Task: estimate the HSE06 (partly with r2SCAN force constants) + T-matrix and Boltzmann transport result for substitutional aluminum on the silicon site in zincblende silicon carbide (charge -1, no free-carrier scattering, 1e20 defects/cm³, 300 K, relaxation-time approximation) (remark: the same calculation in r2SCAN missed its lab check on dopants that give free carriers; the defect's scattering is probably a little low).
Answer: ν at 50% cumulative κL 4.9 THz and mean free path below which phonons carry 50% of the heat 740 nm